Computed values

a-HfO2 (6.7 OH/nm²), reaction O-H* + HfCp2Me2 → O-Hf(C5H5)Me2* + CpH (HfCp2Me2 = bis(cyclopentadienyl)dimethylhafnium) at a full inhibitor layer of acetic acid (bound by AcOH + OH* → C2H3O2* + H2O; 6.7 per nm²), less one molecule per cell,, 1.19 nm² cell / HSE06-D3(BJ)//r2SCAN+rVV10 (remark: not checked against measurements; a surface atom is drawn up, over an unknown barrier; one patch of a glass that a learned potential made) / reaction energy (from the separated reactants to the adsorbed products): -0.50 eV / reaction energy (from the separated reactants to the separated products): -0.14 eV
an isolated pair of neutral Co and Y atoms, lowest electronic state found, relative to the separate atoms / scalar-relativistic LDA (remark: not checked against measurements) / interaction energy (0.25 Å apart): 10680.5 eV / interaction energy (0.3 Å apart): 6996.9 eV / interaction energy (0.35 Å apart): 4642.3 eV / interaction energy (0.4 Å apart): 3224.2 eV / interaction energy (0.45 Å apart): 2310.7 eV / interaction energy (0.5 Å apart): 1682.3 eV
H_i defect in amorphous Ga-Zn oxide, cation ratio Ga:Zn = 1:1, 162-atom sample no. 5 / HSE06 + transition-state theory with r2SCAN prefactors (remark: a learned potential made the glass; the activation energy is too high, to judge by measurements) / log10 of the defect's diffusivity in cm²/s (charge +1, at 100 °C): -15.4 / log10 of the defect's diffusivity in cm²/s (charge +1, at 200 °C): -12.6 / log10 of the defect's diffusivity in cm²/s (charge +1, at 300 °C): -10.8 / log10 of the defect's diffusivity in cm²/s (charge +1, at 400 °C): -9.5
Ti single atom + V_S(top) in free-standing 1H-WS2 monolayer / RPBE on r2SCAN+rVV10 geometries (remark: not checked against measurements) / barrier to pass through the sheet from where it lands (from above): 4.86 eV / barrier to pass through the sheet from where it lands (from below): 2.46 eV